In experiments on SiO2 (P6222), a = 5.02, c = 5.48 Å (β-quartz, single crystal, high-temperature phase, stable above 573 C) and the density is 2533 kg/m³ (β-quartz, high-temperature phase). At the DFT (PBEsol) level, high quartz (silica) shows an a-axis length of 5.107 Å, a lattice parameter c of 5.588 Å, a mass density of 2.372 g/cm3 and an average nearest-neighbor distance of 1.625 Å. At the DFT-LDA level, Cs2Pb2Cl3Br3 (Cm) (+0.8% biaxial strain in the (100) plane) shows an a-axis length of 8.012 Å, a b lattice parameter of 8.015 Å, a lattice parameter c of 11.42 Å, a mass density of 4.648 g/cm3, an average nearest-neighbor distance of 2.988 Å and a distance from chlorine to the closest atom in its first coordination shell of 2.778 Å. According to DFT (PBE), monoclinic ordered CoNiGe<sub>0.5</sub>Si<sub>1.5</sub> (Pm) (+1.5% biaxial strain in the (001) plane) has an a-axis length of 5.335 Å, a b lattice parameter of 3.261 Å, a lattice parameter c of 5.766 Å, a mass density of 6.492 g/cm3, an average nearest-neighbor distance of 2.298 Å and a distance from nickel to the closest atom in its first coordination shell of 2.268 Å. At the DFT (PBE) level, CdZn4SSe4 (R3m) shows an a-axis length of 4.071 Å, a lattice parameter c of 50.27 Å, a mass density of 4.985 g/cm3, an average nearest-neighbor distance of 2.465 Å, a distance from sulfur to the closest atom in its first coordination shell of 2.357 Å and a maximum first-shell bond length around sulfur of 2.448 Å. At the DFT (PBE) level, PtNi5Al2 (R-3m) (at 6 GPa) shows an a-axis length of 4.040 Å, a lattice parameter c of 19.96 Å, a mass density of 9.579 g/cm3, an average nearest-neighbor distance of 2.414 Å, a distance from nickel to the closest atom in its first coordination shell of 2.355 Å and a maximum first-shell bond length around nickel of 3.036 Å. According to r²SCAN+D3(BJ), orthorhombic NbW<sub>2</sub>MoS<sub>8</sub> (Pmm2) has an a-axis length of 3.213 Å, a b lattice parameter of 12.20 Å, a lattice parameter c of 5.567 Å, a mass density of 6.186 g/cm3, an average nearest-neighbor distance of 2.412 Å and a distance from sulfur to the closest atom in its first coordination shell of 2.404 Å. At the DFT (PBE) level, tetragonal BaPbSr<sub>2</sub>Hf<sub>4</sub>O<sub>12</sub> (I4/mmm) (at 15 GPa) shows an a-axis length of 5.740 Å, a lattice parameter c of 16.24 Å, a mass density of 8.847 g/cm3, an average nearest-neighbor distance of 2.189 Å, a distance from hafnium to the closest atom in its first coordination shell of 2.014 Å and a maximum first-shell bond length around hafnium of 2.047 Å. According to DFT (r2SCAN), orthorhombic ordered Ta<sub>0.5</sub>Nb<sub>0.5</sub>O<sub>2</sub> (Cmmm) (at 20 GPa) has an a-axis length of 6.857 Å, a b lattice parameter of 6.866 Å, a lattice parameter c of 2.814 Å, a mass density of 8.469 g/cm3, an average nearest-neighbor distance of 1.960 Å and a distance from niobium to the closest atom in its first coordination shell of 1.970 Å. At the DFT (PBE) level, Ge2Sb2Se2Te3 (Cm) (+3% biaxial strain in the (001) plane) shows an a-axis length of 13.83 Å, a b lattice parameter of 6.243 Å, a lattice parameter c of 9.367 Å, a mass density of 5.272 g/cm3, an average nearest-neighbor distance of 2.710 Å and a distance from germanium to the closest atom in its first coordination shell of 2.563 Å. At the DFT (PBE) level, orthorhombic TiVSi<sub>2</sub> (Cmmm) (at 4 GPa) shows an a-axis length of 3.449 Å, a b lattice parameter of 4.206 Å, a lattice parameter c of 7.420 Å, a mass density of 4.782 g/cm3, an average nearest-neighbor distance of 2.508 Å and a distance from titanium to the closest atom in its first coordination shell of 2.585 Å. According to DFT (PBEsol), trigonal GaB<sub>2</sub>N<sub>2</sub>As (P3m1) (at 2.5 GPa) has an a-axis length of 3.062 Å, a lattice parameter c of 7.545 Å, a mass density of 5.266 g/cm3, an average nearest-neighbor distance of 1.767 Å, a distance from boron to the closest atom in its first coordination shell of 1.543 Å and a maximum first-shell bond length around boron of 2.042 Å. At the DFT (PBEsol) level, trigonal Ni<sub>5</sub>Cu<sub>3</sub>Al<sub>4</sub> (P3m1) (at 20 GPa) shows an a-axis length of 3.895 Å, a lattice parameter c of 9.608 Å, a mass density of 7.788 g/cm3, an average nearest-neighbor distance of 2.361 Å, a distance from aluminum to the closest atom in its first coordination shell of 2.333 Å and a maximum first-shell bond length around aluminum of 2.852 Å.